DFT results

gaseous CF2=C=CF2⁺, doublet, cation of: tetrafluoroallene / ωB97X-D3(BJ) / minimum Hirshfeld spin population on any C atom 0.07 / most positive spin population of an individual carbon atom from Hirshfeld analysis 0.78